Simulation summary

We ran vdW-DF3-opt2 on Nb5MoPt4 in P4/mmm and found that its average volume per atom is 16.6 Å³/atom. We ran DFT (PBEsol) on Fr3HBr2 in P-3m1 (in the Fr3HCl2 lattice) and found that its calculated electronic band gap is 2.58 eV.